First-principles data

Formula; Case; Theory; Remark; dE_f/dε_∥ ((001) biaxial strain, tension positive, charge state +2, EF = E_VBM) [meV/%]; dE_f/dε (uniaxial stress ∥ [100], tensile ε > 0, q = +2, EF = E_VBM) [meV/%]
monoclinic HfO2; Co interstitial, in its lowest form at each charge; DD-r2SCAN; "the supercell may bias an open shell's anisotropy; not checked against measurements"; -98; -13